First-principles data

At the HSE06 hybrid DFT level, Cs3InO3 (P21/c) shows an E_f of -1.32 eV per atom.

According to B3LYP, PbCu16Al16Te15S16 (P1) has a calculated E_g of 1.48 eV.

According to r2SCAN meta-GGA, Y5NbWO12 (C2) has a net magnetic moment μ of 0.00 μ_B/atom.

According to HSE06 hybrid DFT, Zn4GeS6 (I-42d) has a calculated E_g (direct) of 3.24 eV, a calculated band gap including spin-orbit coupling of 3.22 eV, a mass density of 3.81 g/cm³ and a decomposition energy (negative if stable) of 18 meV per atom.

At the r2SCAN+U level, KNi2O4 (R-3m) shows a cell volume per atom of 12.5 Å³/atom.

At the RPBE level, Ta4Ni25 (1 0 0) (I-43m) (NM calculation) shows a surface energy per unit area of 1.78 J/m².

At the r2SCAN meta-GGA level, Ni8Zn8B (I4/mmm) shows an E_f of -0.19 eV per atom.

At the r2SCAN meta-GGA level, the (11-20) surface of Pd3Ag3Zn2Al4 (P-3m1) shows a surface energy per unit area of 1.10 J/m².